Q: What does r2SCAN meta-GGA give for InZn2Pd3 (P4/mmm, no. 123) (under uniaxial strain of -3.6% in the [100] direction, other dimensions fixed)?
A: The mean distance to the nearest neighbour is 2.642 Å, the shortest distance from Pd to its first shell of neighbours is 2.607 Å and the longest distance from Pd to its first shell of neighbours is 3.069 Å.